## PbVO3 (P4mm), no spin
DFT (PBEsol) results
DOS near E_F (about ±0.4 eV): 0.356 states/eV per atom
relative energy vs. FM start: -209.0 meV per V atom

## B4P2AsSb (R3m)
GFN1-xTB (tight binding) results
lowest ω_opt(Γ) (< 0 if imaginary): 81.73 cm^-1

## rock-salt ErSb (Fm-3m)
DFT (PBE) results
total magnetic moment per atom: 1.34 μB/atom

## Sn₃S₅Se (P3m1, trigonal), uniaxially strained by +2% along [112̄0]
PET-OMAD-S+D3(BJ) (machine-learned potential) results
V/N: 21.6 Å³/atom

## cubic GaN, (001)-plane biaxial strain: +1.5%
DFT-LDA results
remark: doubtful: it includes the strain energy of another functional's geometry
strain energy: 14.97 meV atom⁻¹

## ordered Sr₀.₅Ca₀.₅RuO₃ (I4̄2m, tetragonal), uniaxially strained by -1.5% along [110]
DFT (PBEsol) results
lattice parameter along the a axis: 5.385 angstrom
c lattice constant: 7.906 angstrom
volumetric mass density: 6.169 g/cc
average distance from each atom to its closest neighbor: 2.058 angstrom
shortest center-to-vertex distance in the O coordination polyhedron: 1.950 angstrom
maximum distance from O to its first-shell neighbors: 1.977 angstrom

## TaMoCo2 (Cmmm), +1.2% shear strain between [001] and [100]
DFT (PBE) results
remark: doubtful: the k-mesh, or the interpolation on it, may be too coarse
DOS near E_F (about ±0.2 eV): 0.975 states/eV per atom
average v_F: 3.767 10⁵ m/s

## In₆AlAs₄Sb₃ (R3m, rhombohedral), (0001) biaxial strain, ε_∥ = +2%, ε_⊥ = 0
DFT (PBE) results
average distance from each atom to its closest neighbor: 2.723 angstrom
shortest center-to-vertex distance in the As coordination polyhedron: 2.690 angstrom
maximum distance from As to its first-shell neighbors: 2.763 angstrom

## ordered Ta₀.₅Nb₀.₅Ga₃ (P4/mmm, tetragonal), (001)-plane biaxial strain: +1.5%
PET-OMat-S (machine-learned potential) results
V/N: 16.4 Å³/atom

## FeBr₂, atomically thin sheet, +2% equibiaxial in-plane strain
DFT (PBE) results
DOS near E_F (about ±0.2 eV): 1.064 states/eV per atom
spin polarisation of the electronic states near the Fermi level: -100 %
maximum spin magnetic moment on a single atom: 3.508 Bohr magnetons
strain energy: 5.837 meV atom⁻¹
average in-plane stress σ_2D (+ tensile, − compressive): 0.805 N/m

## SnSi₂O₆ (C222, orthorhombic)
SevenNet-0 (machine-learned potential) results
V/N: 16.6 Å³/atom

## ordered Mg₀.₅Cd₀.₅I₁.₂₅Cl₀.₇₅, atomically thin sheet, +4% equibiaxial in-plane strain
HSE06 hybrid DFT results
calculated band gap: 3.42 eV

## ordered Sn₀.₅Ge₀.₅ (P3m1, trigonal), (0001)-plane biaxial strain: -1.2%
AM05 results
DOS near E_F (about ±0.2 eV): 0.105 states/eV per atom

## In₂Hf₂O₇ (C2/m, monoclinic)
DFT (PBE) results
remark: doubtful: it includes the strain energy of another functional's geometry
heat of formation: -2.44 eV per atom

## ZrSi₄C₃Ge₂ (P3m1, trigonal)
DFT (PBEsol) results
heat of formation: -0.04 eV per atom

## AuAg2AsS4 (P-42m)
DFT (PBEsol) results
volumetric mass density: 5.861 g/cc
average distance from each atom to its closest neighbor: 2.344 angstrom
lattice parameter along the a axis: 5.539 angstrom
c lattice constant: 5.688 angstrom
average distance from the Ag site to its 4 nearest neighbors: 2.490 angstrom

## CdMnSeTe (Cm, monoclinic)
HSE06 hybrid DFT results
calculated band gap: 1.58 eV

## Fe3Co2Ni (P4/mmm)
r2SCAN meta-GGA results
DOS near E_F (about ±0.2 eV): 0.802 states/eV per atom
spin polarisation of the electronic states near the Fermi level: -66.28 %
maximum spin magnetic moment on a single atom: 3.002 Bohr magnetons

## ordered PdSe₀.₇₅S₁.₂₅ (R3, rhombohedral)
r2SCAN meta-GGA results
V/N: 18.4 Å³/atom

## KLaHf₂O₆ (Fm3̄m, cubic), P = 3 GPa
r2SCAN meta-GGA results
lattice parameter along the a axis: 8.175 angstrom
volumetric mass density: 7.672 g/cc
average distance from each atom to its closest neighbor: 2.213 angstrom
shortest center-to-vertex distance in the O coordination polyhedron: 2.044 angstrom
maximum distance from O to its first-shell neighbors: 2.044 angstrom
volumetric strain: -1.597 %

## PbSnS₂ (R3̄m, rhombohedral), (112̄0)-plane biaxial strain: +1%
PBEsol0 results
remark: doubtful: the step to a band edge, which was taken from another method's bands, may not hold here
calculated band gap: 0.00 eV
measured: unstrained PbSnS2 (Pnma): optical gap 1.05 eV

## ordered Sn₃.₅Ge₁.₅C (P3m1, trigonal)
PBE+SOC results
remark: doubtful: it includes the strain energy of another functional's geometry
heat of formation: 0.51 eV per atom

## chalcopyrite MgSiP₂, (001)-plane biaxial strain: +3%
DFT (PBE) results
remark: doubtful
low-frequency dielectric constant: 11.9

## MgCd₄ZnS₆ (P3m1, trigonal)
DFT (PBEsol) results
V/N: 23.5 Å³/atom